HSE06 on r2SCAN geometries gives an In atom (with a share of the trapped electrons; neighbours O at 2.07, 2.17 and 2.18 Å; nearest metal In at 2.97 Å; 4.15 Å from the defect) at interstitial H (charge -1; as a hydroxyl; nearest metals Zn at 2.4 Å, Zn at 2.5 Å, In at 2.6 Å, In at 2.8 Å and In at 3.0 Å) in amorphous In-Ga-Zn oxide (In:Ga:Zn = 2:1:1) (remark: such values missed their lab check, which had only other elements; a learned potential made the glass; metals trap two of the electrons, and in HSE06 such forms are almost never as stable as charge +1) a quadrupole coupling constant C_Q of ¹¹⁵In of 313 MHz and an asymmetry ηQ of the quadrupole coupling tensor of 0.85.